Simulation summary

SrMg2Hg6 (Immm), +3.6% biaxial strain in the (001) plane by HSE06 -> atomic volume 26 Å³/atom
CoPt6In (P4/mmm), -1% biaxial strain in the (001) plane by PBEsol (remark: not the ground state) -> out-of-plane strain normal to (001) 1.292 %
Ba2AgPd3Al4 (P-4m2, #115) by revTPSS -> density of states N(E) averaged over approximately EF ± 0.2 eV 0.627 states/eV per atom
Sr2ZnGeN (P21/m, #11) by r2SCAN -> density of states N(E) averaged over approximately EF ± 0.2 eV 0.521 states/eV per atom, polycrystalline shear modulus in the Voigt-Reuss-Hill approximation 28.63 GPa, Hill Young's modulus EH 72.43 GPa, ν (Hill average) 0.265, longitudinal sound speed in the polycrystalline material 4.377 km/s, polycrystalline transverse sound velocity 2.475 km/s